Computed values

[r²SCAN+rVV10] monolayer HfOBr₂ in the NbOI₂ structure, structure relaxed starting from a polar configuration (remark: not checked against measurements; it has no polar well; another form is lower than the polar one): thickness between its outer atomic planes = 3.78 Å